DFT results

Measurements on Hf2Al3 (Fdd2) find a density of 8.036 g/cm³ (X-ray).
Q: What does r2SCAN give for Hf2Al3 (Fdd2)?
A: The crystal density is 8.10 g/cm³, the decomposition energy ΔE_d (compound minus competing phases) is 20 meV atom⁻¹, the atomization energy per atom is 5.18 eV/atom and the DOS at the Fermi level is 0.45 per eV per atom.

Task: estimate the r2SCAN+rVV10 result for CsLiTiSe3 (Cmcm, no. 63) (non-spin-polarized).
Answer: crystal density 4.67 g/cm³ and atomization energy per atom 3.95 eV/atom

Q: What does r2SCAN give for TaRu3H (Pm-3m, no. 221)?
A: The crystal density is 13.41 g/cm³, the decomposition energy ΔE_d (compound minus competing phases) is -29 meV atom⁻¹ and the DOS at the Fermi level is 0.80 per eV per atom.

Q: What does r2SCAN give for InTa2S4 (Cm, no. 8)?
A: The crystal density is 6.48 g/cm³, the decomposition energy ΔE_d (compound minus competing phases) is 8 meV atom⁻¹, the atomization energy per atom is 5.40 eV/atom and the DOS at the Fermi level is 0.33 per eV per atom.

Task: estimate the rev-vdW-DF2 result for Pb2InI5 (P3m1, no. 156).
Answer: crystal density 5.68 g/cm³ and decomposition energy ΔE_d (compound minus competing phases) 35 meV atom⁻¹

Q: What does r2SCAN give for NbCo2P3 (P-6m2, no. 187)?
A: The crystal density is 6.41 g/cm³, the atomization energy per atom is 5.00 eV/atom and the DOS at the Fermi level is 0.568 per eV per atom.

Q: What does r2SCAN+rVV10 give for CrSeS (C2/m)?
A: The crystal density is 4.74 g/cm³, the decomposition energy ΔE_d (compound minus competing phases) is 33 meV atom⁻¹ and the atomization energy per atom is 3.96 eV/atom.

Measurements on RbIBr2 (Pnma) find a density of 3.84 g/cm³ (orthorhombic).
Task: estimate the r2SCAN+rVV10 result for rubidium dibromoiodate (Pnma, no. 62).
Answer: crystal density 4.28 g/cm³, decomposition energy ΔE_d (compound minus competing phases) -37 meV atom⁻¹ and atomization energy per atom 2.40 eV/atom

Q: What does r2SCAN give for Na9Ca3O4 (R-3m, no. 166)?
A: The crystal density is 1.70 g/cm³, the atomization energy per atom is 3.10 eV/atom and the DOS at the Fermi level is 0.26 per eV per atom.

Task: estimate the r2SCAN result for CaThB2N2 (Amm2, no. 38).
Answer: crystal density 6.88 g/cm³, decomposition energy ΔE_d (compound minus competing phases) 79 meV atom⁻¹, atomization energy per atom 6.18 eV/atom and DOS at the Fermi level 0.29 per eV per atom

Task: estimate the r2SCAN result for D022 vanadium trialuminide.
Answer: crystal density 3.79 g/cm³, decomposition energy ΔE_d (compound minus competing phases) -109 meV atom⁻¹, atomization energy per atom 4.20 eV/atom and DOS at the Fermi level 0.17 per eV per atom

Q: What does r2SCAN give for Lu7Y2Pd6Cu (C2/m, no. 12)?
A: The crystal density is 9.73 g/cm³, the decomposition energy ΔE_d (compound minus competing phases) is 19 meV atom⁻¹, the atomization energy per atom is 4.91 eV/atom and the DOS at the Fermi level is 0.59 per eV per atom.

Q: What does PBEsol give for LaCuSi (P-6m2, no. 187)?
A: The crystal density is 6.18 g/cm³ and the DOS at the Fermi level is 0.59 per eV per atom.

Task: estimate the r2SCAN+rVV10 result for CaY2SbPo2 (P-3m1, no. 164).
Answer: crystal density 6.64 g/cm³, decomposition energy ΔE_d (compound minus competing phases) -1 meV atom⁻¹, atomization energy per atom 4.55 eV/atom and DOS at the Fermi level 0.27 per eV per atom

In experiments on HfTiO4 (Pbcn), the density is 7.21 g/cm³.
Q: What does r2SCAN give for hafnium titanate (Pnc2, no. 30)?
A: The crystal density is 7.13 g/cm³, the decomposition energy ΔE_d (compound minus competing phases) is 26 meV atom⁻¹ and the atomization energy per atom is 7.27 eV/atom.

Task: estimate the r2SCAN result for ReBe4Si (F-43m, no. 216).
Answer: crystal density 7.47 g/cm³, atomization energy per atom 4.75 eV/atom and DOS at the Fermi level 0.36 per eV per atom

Q: What does rev-vdW-DF2 give for Zr2BBr2 (P-3m1)?
A: The crystal density is 5.59 g/cm³ and the DOS at the Fermi level is 0.26 per eV per atom.

Task: estimate the r2SCAN result for ScCuAsBr (P-3m1, no. 164).
Answer: crystal density 5.04 g/cm³, decomposition energy ΔE_d (compound minus competing phases) 13 meV atom⁻¹ and atomization energy per atom 4.21 eV/atom

Q: What does r2SCAN+rVV10 give for RbHgScSe3 (C2/m)?
A: The crystal density is 5.11 g/cm³, the decomposition energy ΔE_d (compound minus competing phases) is 84 meV atom⁻¹ and the atomization energy per atom is 3.56 eV/atom.

Task: estimate the r2SCAN+rVV10 result for KNa7Be4I16 (P-1, no. 2).
Answer: crystal density 3.78 g/cm³, decomposition energy ΔE_d (compound minus competing phases) 22 meV atom⁻¹ and atomization energy per atom 2.82 eV/atom

Q: What does r2SCAN give for CaNiCu3Al (Amm2, no. 38)?
A: The crystal density is 5.83 g/cm³, the decomposition energy ΔE_d (compound minus competing phases) is 59 meV atom⁻¹, the atomization energy per atom is 3.91 eV/atom and the DOS at the Fermi level is 0.48 per eV per atom.

When TlF (Pbcm) is measured, the density is 8.23 g/cm³ (277 K).
Task: estimate the optB86b-vdW result for thallous fluoride (P213, no. 198).
Answer: crystal density 8.66 g/cm³ and decomposition energy ΔE_d (compound minus competing phases) 19 meV atom⁻¹

Task: estimate the r2SCAN result for Na2LiPd3 (R-3m, no. 166).
Answer: crystal density 5.91 g/cm³, decomposition energy ΔE_d (compound minus competing phases) -19 meV atom⁻¹, atomization energy per atom 2.92 eV/atom and DOS at the Fermi level 0.24 per eV per atom

Q: What does r2SCAN give for SrAg4In2 (I4/mmm)?
A: The crystal density is 8.15 g/cm³, the decomposition energy ΔE_d (compound minus competing phases) is 46 meV atom⁻¹ and the DOS at the Fermi level is 0.32 per eV per atom.